[HSE06 hybrid DFT] wurtzite beryllium oxide (P6₃mc, no. 186), molybdenum interstitial, chemical potentials referenced to the elemental phases (remark: a lower state may be missing; a hybrid suits this metal reservoir poorly; not checked against measurements): energy of defect formation with the Fermi level at the gap centre = 12.39 eV, ground-state defect charge for E_F − E_V = E_g/2 = 1 e, formation energy at the VBM for charge state +3 = -0.69 eV, formation energy at the VBM for charge state +2 = 3.01 eV, formation energy at the VBM for charge state +1 = 7.61 eV, formation energy at the VBM for charge state 0 = 13.72 eV
[rev-vdW-DF2 with HSE06 band edges] cubic carbon (Fd3̄m, no. 227), zinc substitutional, chemical potentials referenced to the elemental phases (remark: not converged with the cell's size; not checked against measurements): energy of defect formation with the Fermi level at the gap centre = 9.27 eV, ground-state defect charge for E_F − E_V = E_g/2 = -1 e
[rev-vdW-DF2 with HSE06 band edges] rutile tin dioxide (P4₂/mnm, no. 136), oxygen-site boron, chemical potentials referenced to the elemental phases (remark: not checked against measurements): energy of defect formation with the Fermi level at the gap centre = -0.09 eV, ground-state defect charge for E_F − E_V = E_g/2 = 3 e
[HSE06 hybrid DFT] 3C-silicon carbide (F4̄3m, no. 216), carbon-site iodine, chemical potentials referenced to the elemental phases (remark: not checked against measurements): energy of defect formation with the Fermi level at the gap centre = 7.61 eV, ground-state defect charge for E_F − E_V = E_g/2 = 3 e, formation energy at the VBM for charge state +3 = 4.27 eV, formation energy at the VBM for charge state +2 = 5.64 eV, formation energy at the VBM for charge state +1 = 7.37 eV
[r2SCAN with HSE06 band edges] trigonal yttrium oxyfluoride, sodium interstitial, chemical potentials referenced to the elemental phases (remark: a lower state may be missing; not checked against measurements): energy of defect formation with the Fermi level at the gap centre = 0.19 eV, ground-state defect charge for E_F − E_V = E_g/2 = 1 e
[HSE06 hybrid DFT] cubic yttria, oxygen-site phosphorus, chemical potentials referenced to the elemental phases (remark: not checked against measurements): energy of defect formation with the Fermi level at the gap centre = 6.48 eV, ground-state defect charge for E_F − E_V = E_g/2 = 1 e, formation energy at the VBM for charge state +1 = 3.65 eV, formation energy at the VBM for charge state -1 = 10.59 eV
[rev-vdW-DF2 with HSE06 band edges] CuAu-I GaAlAs₂, arsenic-site carbon, chemically ordered alloy, elemental reservoirs (Δμ_i = 0 for all species) (remark: not checked against measurements): energy of defect formation with the Fermi level at the gap centre = 1.68 eV, ground-state defect charge for E_F − E_V = E_g/2 = -1 e
[HSE06 hybrid DFT] rhombohedral indium gallium zinc oxide (R3m, no. 160), indium-site barium, chemical potentials referenced to the elemental phases (remark: not checked against measurements): energy of defect formation with the Fermi level at the gap centre = 0.76 eV, ground-state defect charge for E_F − E_V = E_g/2 = -1 e, formation energy at the VBM for charge state 0 = 1.96 eV, formation energy at the VBM for charge state -1 = 2.28 eV
[rev-vdW-DF2 with HSE06 band edges] inverse spinel zinc orthostannate (P4₁22, no. 91), zinc-site antimony, at the 4c position, 4 × O at ⟨d⟩ = 1.99 Å, Δμ = 0 for every species exchanged, relative to its elemental phase (remark: not checked against measurements): energy of defect formation with the Fermi level at the gap centre = 0.93 eV, ground-state defect charge for E_F − E_V = E_g/2 = 1 e
[r2SCAN with HSE06 band edges] ceria (cerium dioxide), cerium-site zinc, chemical potentials referenced to the elemental phases (remark: not checked against measurements): energy of defect formation with the Fermi level at the gap centre = 10.17 eV, ground-state defect charge for E_F − E_V = E_g/2 = -2 e
[rev-vdW-DF2 with HSE06 band edges] cubic In₃AlAs₄ (P4̄3m, no. 215), aluminum-site iron, chemically ordered alloy, elemental reservoirs (Δμ_i = 0 for all species) (remark: not checked against measurements): energy of defect formation with the Fermi level at the gap centre = 2.06 eV, ground-state defect charge for E_F − E_V = E_g/2 = 0.00 e
[HSE06 hybrid DFT] α-aluminum oxide (R3̄c, no. 167), oxygen-site sulfur, chemical potentials referenced to the elemental phases (remark: not checked against measurements): energy of defect formation with the Fermi level at the gap centre = 6.72 eV, ground-state defect charge for E_F − E_V = E_g/2 = 0.00 e, formation energy at the VBM for charge state +4 = 0.71 eV, formation energy at the VBM for charge state +2 = 3.11 eV, formation energy at the VBM for charge state 0 = 6.72 eV
[r2SCAN with HSE06 band edges] periclase (magnesium oxide), magnesium-site calcium, chemical potentials referenced to the elemental phases (remark: not checked against measurements): energy of defect formation with the Fermi level at the gap centre = 0.63 eV, ground-state defect charge for E_F − E_V = E_g/2 = 0.00 e
[rev-vdW-DF2 with HSE06 band edges] zinc-blende aluminum arsenide (F4̄3m, no. 216), arsenic-site bromine, chemical potentials referenced to the elemental phases (remark: not checked against measurements): energy of defect formation with the Fermi level at the gap centre = 1.28 eV, ground-state defect charge for E_F − E_V = E_g/2 = 2 e
[r2SCAN with HSE06 band edges] wurtzite aluminum nitride (P6₃mc, no. 186), aluminum-site indium, chemical potentials referenced to the elemental phases (remark: not checked against measurements): energy of defect formation with the Fermi level at the gap centre = 3.70 eV, ground-state defect charge for E_F − E_V = E_g/2 = 0.00 e
[rev-vdW-DF2 with HSE06 band edges] wurtzite cadmium sulphide (P6₃mc, no. 186), chromium interstitial, chemical potentials referenced to the elemental phases (remark: a lower state may be missing; not checked against measurements): energy of defect formation with the Fermi level at the gap centre = 1.52 eV, ground-state defect charge for E_F − E_V = E_g/2 = 2 e